DFT results

formula, system, method, remark, electric quadrupole coupling constant C_Q of the O-17 nucleus [MHz]
InGaZnO₄ (amorphous), "O atom (bonded to 2 In, 1 Ga and 1 Zn at 1.86 to 2.34 Å), defect-free, melt-quenched sample 6", LAK on r²SCAN geometries, such values missed their lab check; a learned potential made the glass, -3.43